According to DFT-r2SCAN, Co5Al6 (Immm, no. 71) has a volume of 12.2 Å³ per atom.
According to DFT-r2SCAN, Mg6Rh5Pt (Immm, no. 71) has a volume of 14.8 Å³ per atom.
At the DFT-r2SCAN level, SrZn3Al2 (P6/mmm, no. 191) shows a volume of 19.0 Å³ per atom.
According to r2SCAN+rVV10, Ba8Bi5I (I-4, no. 82) has a volume of 42.7 Å³ per atom.
According to r2SCAN+U, Ba10NiTi8NbO30 (I4/mmm, no. 139) has a volume of 13.0 Å³ per atom.
According to DFT-r2SCAN, Ti11Sb5 (I422, no. 97) has a volume of 18.4 Å³ per atom.
At the r2SCAN+rVV10 level, BiSn2S4 (R-3m, no. 166) shows a volume of 24.6 Å³ per atom.
At the r2SCAN+rVV10 level, K2BaInAs2 (Pmc21, no. 26) shows a volume of 32.0 Å³ per atom.
According to r2SCAN+rVV10, K2YP2S7 (C2) has a volume of 25.7 Å³ per atom.
At the DFT-r2SCAN level, Sc4AuC2 (Cmcm) shows a volume of 16.6 Å³ per atom.
According to DFT-r2SCAN, GdNiAl2 (Cmcm, no. 63) has a volume of 18.0 Å³ per atom.
At the r2SCAN+rVV10 level, Ag4Br5Cl2 (P-1, no. 2) shows a volume of 27.0 Å³ per atom.